{"formula": "aluminium nitride", "case": "magnesium-magnesium pair (MgAl–MgAl), charge 0, spin 1, about Cs symmetry, nucleus: Al with 4 N at 1.87 to 1.91 Å, 4.43 Å from the atom with the most spin, mean of 2 alike", "xc": "HSE", "remark": "the isotropic part lacks core polarization", "isotropic hyperfine parameter a for ²⁷Al [MHz]": -12.7, "axial part b of the aluminum-27 hyperfine interaction (A∥ = A_iso + 2b) [MHz]": 0.58}